HSE predicts that TlHF<sub>2</sub> in No. 166 (+1% strain along the [0001] axis, no transverse cell relaxation) has a computed band gap of 4.9 eV.